Computed values

r²SCAN+rVV10 predicts that V_O + F near the interface of amorphous SiO2 on single-layer MoS2 (d_int = 1.8 Å (in a-SiO2, from interface #1)) (remark: one site in one model; includes a wider rearrangement of the stack; not checked against measurements) has a binding energy (positive if bound) relative to interstitial F 6.9 Å into the amorphous SiO2 (Fermi level at the VBM of monolayer MoS2) of 4.08 eV, a binding energy (positive if bound) relative to interstitial F 6.9 Å into the amorphous SiO2 (Fermi level at mid-gap of monolayer MoS2) of 2.83 eV and a binding energy (positive if bound) relative to interstitial F 6.9 Å into the amorphous SiO2 (Fermi level at the CBM of monolayer MoS2) of 1.46 eV.